First-principles data

formula  symmetry  functional  polycrystalline shear modulus in the Voigt-Reuss-Hill approximation [GPa]  E_Hill [GPa]  elastic stiffness constant C11 [GPa]  elastic stiffness constant C12 [GPa]  elastic stiffness constant C13 [GPa]  elastic stiffness constant C33 [GPa]
Zr-Pt-Ag compound ZrPt2Ag  I4/mmm, no. 139  PET-OMat-S (machine-learned potential)  75.76  199.2  235.5  148.6  142.2  279.8